First-principles data

FeRh₂Ge [Fm3̄m, cubic] by DFT (PBEsol) => cell volume per atom 13.3 A^3/atom